DFT results

* tetragonal MgO$_{2}$Zn (100) surface (P4/nmm, #129), 4.5 Å thin film: r2SCAN+rVV10 EA 4.0 eV